First-principles data

- Fr2LiVS4 in Fddd: r²SCAN+rVV10 energy above the hull (EAH) 0.0 meV per atom, volumetric mass density 4.19 g/cm3, ΔHf (incl. SOC) -1.387 eV atom⁻¹
- Pd2RhSn in I-4m2: r2SCAN nearest-neighbour Pd–Pd distance 2.74 Å, Pd–Rh nearest-neighbor distance 2.74 Å, Pd–Sn nearest-neighbor distance 2.74 Å
- Ca2NbPt3Ge4 in P-4m2: r2SCAN Pt–Ge nearest-neighbor distance 2.51 Å, Nb–Ge nearest-neighbor distance 2.62 Å, Ca–Ge nearest-neighbor distance 3.20 Å
- SrNp4O12 in C2/m: r²SCAN+U heat of formation -3.06 eV atom⁻¹
- CuTaO3 in Pnma, #62: r2SCAN electron occupation of the 3d subshell per copper atom 9.7, VBM-referenced center of mass of the occupied Cu 3d partial DOS -0.79 eV, electron occupation of the 5d subshell per tantalum atom 2.4, VBM-referenced center of mass of the occupied Ta 5d partial DOS -6.17 eV, electron occupation of the 2p subshell per oxygen atom 5.0, VBM-referenced center of mass of the occupied O 2p partial DOS -5.16 eV
- LiNpSbS4 in Imma, #74: r²SCAN+rVV10 shifted to the HSE06 gap long-wavelength limit of the optical refractive index n∞ 2.69, electronic contribution to the dielectric constant 7.26, refractive index at 589 nm 2.92, long-wavelength refractive-index anisotropy 0.044, birefringence (λ = 589 nm) 0.042, direct optical absorption onset E_onset at 1 μm⁻¹ 1.72 eV
- CsRbTlBi in Imm2: r²SCAN+rVV10 Fermi-level density of states 0.14 per eV per atom
- Sr2Ru2Ge2C in C2/m, #12: r2SCAN imaginary part of the dielectric constant due to interband transitions at 0.5 eV 18, imaginary part of the dielectric constant due to interband transitions at 0.75 eV 16, imaginary part of the dielectric constant due to interband transitions at 1 eV 15, imaginary part of the dielectric constant due to interband transitions at 1.25 eV 17, imaginary part of the dielectric constant due to interband transitions at 1.5 eV 13, imaginary part of the dielectric constant due to interband transitions at 2 eV 13
- CaAg6In6 in Immm, #71: r2SCAN R at λ = 450 nm 71 %, R at λ = 550 nm 73 %, R at λ = 633 nm 75 %, R at λ = 650 nm 75 %
- Sr3O2(AsO4) in Cmc21: HSE06 computed min. direct gap 2.34 eV
- Cu4HfSe4 in I-42m: r2SCAN bulk modulus 66 GPa
- GdThAs2 in R-3m, #166: r²SCAN+rVV10 Drude plasma frequency 4.16 eV, Fermi-surface rms average of vF 6.72 ×10⁵ m/s, ρ·λ 19.6 ×10⁻¹⁶ Ω m², ωp,min 4.06 eV, plasma frequency along the direction where it is highest 4.35 eV, ρλ along the most favorable axis 18.3 ×10⁻¹⁶ Ω m²
- PdAg5Zn6 in Immm: r2SCAN R at λ = 450 nm 43 %, R at λ = 550 nm 86 %, R at λ = 633 nm 94 %, R at λ = 650 nm 94 %
- Sr11Cd6Sb12 in C2/m, #12: r²SCAN+rVV10 computed band gap 0.53 eV
- Sr4GeBi in C2/c, #15: r2SCAN Fermi-level density of states 0.23 per eV per atom
- SrHf4N6 in Cmcm, #63: r²SCAN shifted to the HSE06 gap refractive index along the a axis at 589 nm 3.19, b-axis refractive index at 589 nm 3.07, refractive index for 589 nm light polarised parallel to the c-axis 2.86
- Ca2Pd3Ga4Sn in P-4m2, #115: r2SCAN imaginary part of the dielectric constant due to interband transitions at 0.5 eV 73, imaginary part of the dielectric constant due to interband transitions at 0.75 eV 63, imaginary part of the dielectric constant due to interband transitions at 1 eV 37, imaginary part of the dielectric constant due to interband transitions at 1.25 eV 22, imaginary part of the dielectric constant due to interband transitions at 1.5 eV 18, imaginary part of the dielectric constant due to interband transitions at 2 eV 9.8
- CrNiRuGa in F-43m, #216: r2SCAN Drude plasma frequency 2.58 eV, Fermi-surface rms average of vF 2.71 ×10⁵ m/s, ρ·λ 22.1 ×10⁻¹⁶ Ω m², transport spin polarisation 66 %
- FrLaHgS3 in Cmcm: r²SCAN+rVV10 volume 30.9 Å3/atom
- Ho5Co4Si14 in P21/c, #14: r2SCAN N_5d(EF) of Ho in states/(eV·Ho atom) 0.44, N_3d(EF) of Co in states/(eV·Co atom) 0.51, N_3p(EF) of Si in states/(eV·Si atom) 0.14
- Ba2NdNbO6 in C2/m: r²SCAN shifted to the HSE06 gap long-wavelength limit of the optical refractive index n∞ 2.06, electronic contribution to the dielectric constant 4.25, refractive index at 589 nm 2.11, long-wavelength refractive-index anisotropy 0.019, birefringence (λ = 589 nm) 0.020, Abbe number 30
- SrMg3Si2 in C2/m: r2SCAN heat of formation -0.29 eV atom⁻¹
- Tl2CdNpS4 in P2/m, #10: r²SCAN+rVV10 shifted to the HSE06 gap computed onset–gap separation (E_onset − E_gap) 0.26 eV, direct optical absorption onset E_onset at 10 μm⁻¹ 2.88 eV, α_dir(589 nm) 3.1 per μm, η_max of an ideal 0.5 μm thick solar cell (direct transitions only) 20.0 %
- ZnZrF6 in Fm-3m: r2SCAN Pugh ratio (K/G) 2.71, longitudinal sound velocity 6.26 km s⁻¹, shear wave velocity 3.11 km s⁻¹, average sound velocity 3.50 km s⁻¹, θ_Debye 410 K, minimum phonon thermal conductivity 1.1 W/(m·K)
- YHfAl in P4/nmm: r2SCAN absorption cross section per unit volume of a small sphere in water from 400 to 700 nm 24 μm²/μm³, absorption cross section per unit volume of a small sphere in water from 700 to 1350 nm 5.2 μm²/μm³
- Mg2Co2Ge in P4/mbm, #127: r2SCAN magnetic moment per atom 0.00 μB/atom
- Cs2AgBiF6 in Fm-3m, #225: r²SCAN + spin-orbit coupling spin splitting of the valence band 0.00 meV, spin-splitting parameter α of the valence band 0.00 eV Å, spin-orbit-induced spin splitting in the conduction band 0.00 meV, CB spin-splitting coefficient α 0.00 eV Å
- Li3CrH2O2 in Cmmm, #65: r2SCAN computed band gap 2.36 eV
- ZrV2Pd9 in R-3m, #166: r2SCAN product of resistivity and electron mean free path along the least favourable axis 41.6 ×10⁻¹⁶ Ω m²
- Li3DySe3 in R-3: r2SCAN Li–Se nearest-neighbor distance 2.54 Å, Dy–Se nearest-neighbor distance 2.85 Å
- Ba3Lu2O5Te in P4/mmm, #123: r2SCAN 11 component of the elastic stiffness tensor in Voigt notation 156 GPa, 12 component of the elastic stiffness tensor in Voigt notation 79.3 GPa, 13 component of the elastic stiffness tensor in Voigt notation 42.9 GPa, 33 component of the elastic stiffness tensor in Voigt notation 85.8 GPa, 44 component of the elastic stiffness tensor in Voigt notation 37.4 GPa, 66 component of the elastic stiffness tensor in Voigt notation 66.1 GPa
- Ca4Cu2Ga3 in C2/m, #12: r2SCAN imaginary part of the dielectric constant due to interband transitions at 3 eV 6.4, imaginary part of the dielectric constant due to interband transitions at 5 eV 5.2